Computed values

1. Cu in Fm3̄m, substrate-free layer, 1.14 nm thick, parallel to the (110) plane, 9 atomic layers, with 5.5 Cl atoms/nm² adsorbed in an ordered layer on the top face: PBEsol on rescaled r2SCAN geometries (remark: this method missed its lab check on elements' work functions) average work function of the top and bottom surfaces 5.15 eV